When Ba2IrO6 [P63mc] is calculated with GGA-PBEsol, the DOS near E_F (about ±0.4 eV) is 0.579 states/eV per atom.
When a neutral Sc-on-Zr antisite in ScZrSnC [P-6m2] (32-atom cell) is calculated with DFT-LDA, the DOS near E_F (about ±0.4 eV) is 0.366 states/eV per atom.
We ran optPBE-vdW on orthorhombic PdAu₁₄In [Amm2] and found that its DOS near E_F (about ±0.4 eV) is 0.288 states/eV per atom.
When a Pd-on-Co substitution (PdCo) in rhombohedral Nb₃Mo₃CoAl [R3] (1 in every 4 substituted) is calculated with GGA-PBEsol, the DOS near E_F (about ±0.4 eV) is 1.060 states/eV per atom, the spin polarization ratio near the Fermi energy is -0.24 %, the cell spin magnetic moment is 5.227 μB and the largest local magnetic moment (spin contribution) is 1.004 μB.
When an Au-on-Co substitution (AuCo) in tetragonal Ru₆CoAg [P4/mmm] (1 in every 4 substituted) is calculated with r²SCAN, the DOS near E_F (about ±0.4 eV) is 1.285 states/eV per atom.
When Ag substituting for Rh in MnRhPt6 [I4/mmm] (1 in 4) is calculated with GGA-PBEsol, the DOS near E_F (about ±0.4 eV) is 1.108 states/eV per atom and the largest local magnetic moment (spin contribution) is 3.887 μB.
We ran OFR2 on a neutral La-on-Pt antisite (LaPt) (site 1 of 3) in tetragonal ordered LaPt₂Sn₀.₅Si₁.₅ [P-4m2] (30 atoms per supercell) and found that its DOS near E_F (about ±0.4 eV) is 0.464 states/eV per atom.
We ran GGA-PBEsol on Hf substituting for Ta (next to 8 Ta) in Ta7Mo [Cmmm] (7.14% Hf) and found that its DOS near E_F (about ±0.4 eV) is 1.213 states/eV per atom.
When trigonal Ni₃Cu₅In₄ [P-3m1] is calculated with GGA-PBEsol, the DOS near E_F (about ±0.4 eV) is 0.420 states/eV per atom.
When a Sb-on-Pt substitution (SbPt) in tetragonal Pt₂Si [I4/mmm] (with 12.5% antimony) is calculated with HSE, the DOS near E_F (about ±0.4 eV) is 0.315 states/eV per atom.
We ran r²SCAN+SOC on a Cu-on-Ag substitution (CuAg) (site 3 of 4) in tetragonal Ag₉ZnAl₂ [P4/mmm] (1 in every 18 substituted) and found that its DOS near E_F (about ±0.4 eV) is 0.278 states/eV per atom.
When a neutral missing Pd atom (VPd) in cubic PtPd₆Cu [Fm-3m] (32 atoms per supercell) is calculated with v2-sregTM, the DOS near E_F (about ±0.4 eV) is 1.354 states/eV per atom.
We ran AM05 on Bi substituting for Si (site 1 of 3) in Co6HfZr2Si6 [I4/mmm] (4.17% Bi) and found that its DOS near E_F (about ±0.4 eV) is 0.621 states/eV per atom.
When a neutral missing Si atom (VSi) in tetragonal ordered Ni₂Ge₀.₅Si₀.₅ [P4mm] (24 atoms per supercell) is calculated with TM, the DOS near E_F (about ±0.4 eV) is 0.587 states/eV per atom.
We ran DFT-LDA on a Zn-on-vanadium substitution (Zn(V)) in L12 VCo₃ (1 in every 8 substituted) and found that its DOS near E_F (about ±0.4 eV) is 1.192 states/eV per atom.
We ran HSE on a neutral Ba-on-Mg antisite in Ba3Mg2Zn [P4/mmm] (24-atom cell) and found that its DOS near E_F (about ±0.4 eV) is 0.802 states/eV per atom.
We ran optB86b-vdW on B1 HfN and found that its DOS near E_F (about ±0.4 eV) is 0.299 states/eV per atom.
When a neutral missing Fe atom (VFe) (4-fold site) in trigonal Fe₆SiGe₂ [P31m] (27 atoms per supercell) is calculated with HSE, the DOS near E_F (about ±0.4 eV) is 0.352 states/eV per atom, the spin polarization ratio near the Fermi energy is -15.44 %, the cell spin magnetic moment is 43.02 μB and the largest local magnetic moment (spin contribution) is 3.001 μB.
We ran mBEEF on tetragonal NiCu₄Ag₂Zn [P4/mmm] and found that its DOS near E_F (about ±0.4 eV) is 0.354 states/eV per atom.
When a Li-on-Pd substitution (LiPd) (12-fold site) in tetragonal Pd₅InGe [P4/mmm] (1 in every 20 substituted) is calculated with r²SCAN+D3(BJ)-ATM+SOC, the DOS near E_F (about ±0.4 eV) is 0.269 states/eV per atom.
When neutral interstitial Sr (Srᵢ) in monoclinic Sr₃MgAg₈ [Cm] (36 atoms per supercell) is calculated with r²SCAN (remark: doubtful: a label or description may not fit the structure that was computed), the DOS near E_F (about ±0.4 eV) is 0.467 states/eV per atom.
We ran r²SCAN on a neutral Ta-on-Cr antisite in Ta3Cr [P4/mmm] (32-atom cell) and found that its DOS near E_F (about ±0.4 eV) is 1.114 states/eV per atom.
When orthorhombic NbWPtAl₅ [Pmm2] is calculated with GGA-PBEsol, the DOS near E_F (about ±0.4 eV) is 0.438 states/eV per atom.
When cubic ordered PtSe₀.₂₅S₀.₇₅ [Pm-3m] is calculated with GFN1-xTB (tight binding), the DOS near E_F (about ±0.4 eV) is 0.645 states/eV per atom and the highest Γ-point phonon frequency of the simulation cell is 251.9 cm-1.
We ran r²SCAN+SOC on an Ag-on-Pt substitution (AgPt) in trigonal Sc₃Ru₂Pt [P-3m1] (1 in every 6 substituted) and found that its DOS near E_F (about ±0.4 eV) is 0.381 states/eV per atom.
When rhombohedral Ta₃WO₆ [R3] is calculated with vdW-DF-cx (remark: doubtful: the cells may differ in a second way, such as a distortion that only some of them made, so their differences needn't come from the stated change), the DOS near E_F (about ±0.4 eV) is 0.529 states/eV per atom.
When a Pb-on-Al substitution (PbAl) in tetragonal Pt₃Al [P4/mbm] (1 in every 8 substituted) is calculated with r²SCAN, the DOS near E_F (about ±0.4 eV) is 0.515 states/eV per atom.
When a neutral Se interstitial in MgScSe2 [P-3m1] (36-atom cell) is calculated with r²SCAN+D3(BJ), the DOS near E_F (about ±0.4 eV) is 0.262 states/eV per atom.
When a Cr-on-Al substitution (CrAl) in L21 TaCo₂Al (1 in every 8 substituted) is calculated with r²SCAN+rVV10, the DOS near E_F (about ±0.4 eV) is 0.262 states/eV per atom, the spin polarization ratio near the Fermi energy is 96.84 %, the cell spin magnetic moment is 19 μB and the largest local magnetic moment (spin contribution) is 2.725 μB.
When a neutral Cu-on-vanadium antisite (Cu(V)) in orthorhombic VCu₅Al₂ [Pmmm] (32 atoms per supercell) is calculated with r²SCAN+rVV10, the DOS near E_F (about ±0.4 eV) is 0.315 states/eV per atom, the spin polarization ratio near the Fermi energy is 2.33 % and the largest local magnetic moment (spin contribution) is 2.053 μB.
When triclinic Sr₆Ag₆Zn₁₅Ga [P1] is calculated with r²SCAN+SOC, the DOS near E_F (about ±0.4 eV) is 0.429 states/eV per atom.
We ran MS-PBEl on a neutral Zr vacancy in Zr3TaTe8 [R-3m] (24-atom cell) and found that its DOS near E_F (about ±0.4 eV) is 0.496 states/eV per atom.